At the RPBE//rev-vdW-DF2 level, CH3C(C)C(CH2)O adsorbed on Ru(0001) (remark: the same calculation in rev-vdW-DF2 missed its lab check) shows a formation energy taking CH4(g), H2O(g) and H2(g) as reference states of 6.00 eV.

According to DFT-r2SCAN, an ordered alloy formed by replacing 1 out of every 16 Si atoms with O in Si (Fd-3m) (charge-neutral Si15O supercell, space group Imm2, [111] tensile loading, all other stresses zero) (remark: the cell distorts with no load, and only one orientation of that was followed) has a true stress σ at a tensile strain of 1% of 1.53 GPa, a true stress σ at a tensile strain of 2.5% of 3.71 GPa, a true stress σ at a tensile strain of 5% of 7.17 GPa, a true stress σ at a tensile strain of 7.5% of 10.3 GPa, a true stress σ at a tensile strain of 10% of 13.0 GPa and a true stress σ at a tensile strain of 12.5% of 15.2 GPa.

According to r²SCAN+rVV10//rev-vdW-DF2, the CH3N(C)CHCN(CH2)CH3 adsorbate on Co(0001) (remark: the same calculation in rev-vdW-DF2 missed its lab check; its magnetic state may differ from rev-vdW-DF2's) has a formation energy taking CH4(g), NH3(g) and H2(g) as reference states of 7.86 eV.

According to LDA + Kubo-Greenwood on PBEsol geometries, randomly located oxygen interstitial defects (O_i) in Ti (P63/mmc) (defect-to-lattice-site ratio 3.1:100, frozen ions, orientationally averaged) (remark: not checked against measurements; the extrapolation to zero broadening is over 20% unsure; may be somewhat high, as the method gives the perfect crystal a resistivity too) has an electrical resistivity in the T → 0 limit of 36.2 μΩ·cm and a residual resistivity per unit defect concentration of 12 μΩ cm per % of sites.